Simulation summary

CrGe (P6/mmm), (10-10) surface, 10.0 Å film / r2SCAN / WF 4.46 eV
tetragonal CrIr(101) surface (P4/mmm), slab thickness = 6.4 Å / vdW-DF (remark: doubtful) / WF 4.87 eV